Calculated properties

Tl2Sn2H5Br [P4/mmm], at 1 GPa / WC / computed band gap E_g: 0.00 eV
Zn2SeTe, sheet, on the lattice of Sn2SeTe / DFT (PBE) (remark: doubtful: a control may not isolate what it is meant to, or may not be quite as described) / computed band gap E_g: 1.52 eV
Mo2Zr2C3Si [P6_3mc], -3% [0001] uniaxial strain / r2SCAN meta-GGA / computed band gap E_g: 0.00 eV
TiMg2GeO6 [R3], (0001) plane strained biaxially by +0.5% / DFT (PBE) / computed band gap E_g: 3.23 eV